formula & system & theory & remark & result \\
\hline
β-Si3N4(0001) with 6.0 Si-H and 6.0 NH per nm² & surface Si atom (bonded to 3 N, and to O of the adsorbate; 0.1 Å below the adsorbate-free surface's top heavy atom) beside reacted O3 (split into OH (with H from the slab, on Si), O (on Si) and O (on N)), coverage 0.67 per nm² & r2SCAN on r2SCAN+rVV10 geometries & other products may be lower & ground-state q_Bader(Si) 3.10 e; Bader charge of Si with the core hole (hole charge included) 3.08 e \\
bare monoclinic HfO2(-111) & Si atom (bonded to O and 3 C) of intact adsorbed SiMe3(OMe), coverage 0.76 per nm² & r2SCAN on r2SCAN+rVV10 geometries & - & ground-state q_Bader(Si) 2.88 e; Bader charge of Si with the core hole (hole charge included) 2.18 e; core-hole-induced increase in the adsorbate's Bader electron count (overestimates CT) 0.10 \\